MS-B86bl gives the (100) surface of La$_2$Rh$_2$In (P4/mbm, #127) (film thickness 11.4 Å) a density of states within about 0.2 eV of the Fermi energy of 0.572 states/eV per atom.
PBEsol predicts that the (110) surface of ZrPt$_5$Zn$_4$ (P4/mmm, #123) (film thickness 8.2 Å) has a density of states within about 0.2 eV of the Fermi energy of 0.548 states/eV per atom.
rev-vdW-DF2 gives the (001) surface of PtSbTe (P2$_1$3, #198) (film thickness 13.1 Å) a density of states within about 0.2 eV of the Fermi energy of 0.365 states/eV per atom.
rMS-RPBEl gives a (001) slab of NbIr (~10 Å thick) a density of states within about 0.2 eV of the Fermi energy of 0.732 states/eV per atom.
HSE06 predicts that the (100) surface of TiCuGeSi (P4/nmm) (5.4 Å film) has a density of states within about 0.2 eV of the Fermi energy of 0.429 states/eV per atom.
HSE06 predicts that a (0001) slab of MgAg$_3$Zn$_3$ (~9 Å thick, indexed on the ordered crystal's axes, outermost Ag replaced by Hg) has a density of states within about 0.2 eV of the Fermi energy of 0.274 states/eV per atom.
r²SCAN+SOC gives the (101) surface of Hf$_4$ZnGa (P4/mcc, #124) (film thickness 8.1 Å) a density of states within about 0.2 eV of the Fermi energy of 0.986 states/eV per atom.
HISS predicts that the (100) surface of VRh2Ga (I4/mmm) (7.8 Å film) has a density of states within about 0.2 eV of the Fermi energy of 0.330 states/eV per atom, a spin polarization near the Fermi level of -10.22 % and a largest atomic spin magnetic moment of 2.335 μ_B.
LDA predicts that the (101) surface of MgSc$_3$Fe$_2$ (P4/mmm, #123) (film thickness 11.9 Å) (remark: doubtful: the result may owe much to the strain of another method's geometry) has a density of states within about 0.2 eV of the Fermi energy of 1.108 states/eV per atom and a spin polarization near the Fermi level of -26.79 %.
r²SCAN predicts that the (110) surface of FeCo$_2$Pt$_5$Ni$_2$ (P2/m, #10) (film thickness 9.2 Å) has a density of states within about 0.2 eV of the Fermi energy of 0.799 states/eV per atom, a spin polarization near the Fermi level of -55.40 % and a largest atomic spin magnetic moment of 3.498 μ_B.
r²SCAN predicts that the (11$\bar{2}$0) surface of PtNiO$_2$ (R$\bar{3}$m, #166) (film thickness 4.3 Å) (remark: not the ground state; doubtful: the cell isn't fully relaxed) has a density of states within about 0.2 eV of the Fermi energy of 0.450 states/eV per atom, a spin polarization near the Fermi level of 18.47 % and a largest atomic spin magnetic moment of 1.407 μ_B.
r²SCAN+SOC predicts that LaZr8 (I4/mmm) has a density of states within about 0.2 eV of the Fermi energy of 1.392 states/eV per atom.
LDA gives CoNiSi2 (P21) a density of states within about 0.2 eV of the Fermi energy of 0.405 states/eV per atom.
r²SCAN predicts that the (100) surface of Ti$_2$RuNiGe$_2$ (Pmn2$_1$, #31) (film thickness 11.4 Å) has a density of states within about 0.2 eV of the Fermi energy of 0.780 states/eV per atom.
MS-PBEl predicts that SnTe3 (P4/mmm) has a density of states within about 0.2 eV of the Fermi energy of 0.474 states/eV per atom.
HISS gives the (101) surface of CuAl5 (P4/mmm) (13.6 Å film) (remark: doubtful) a density of states within about 0.2 eV of the Fermi energy of 0.344 states/eV per atom.